Q: What does RPBE on r2SCAN geometries give for solute Ir atoms in cubic AlOs (space group Pm-3m) (Δμi ≤ 0 and vacancy E_f ≥ 0 as the only bounds on the rich limits, no limits from other compounds) (remark: the same calculation in r2SCAN missed its lab check; this route is in doubt)?
A: The Q (V_Os mechanism, equilibrium, Os-rich, from the most stable site) is 4.01 eV, the equilibrium Ea for Al-vacancy-assisted diffusion from the ground-state site, Os-rich is 7.76 eV, the equilibrium Ea for Os-vacancy-assisted diffusion from the ground-state site, Al-rich is 3.28 eV and the Q (V_Al mechanism, equilibrium, Al-rich, from the most stable site) is 9.93 eV.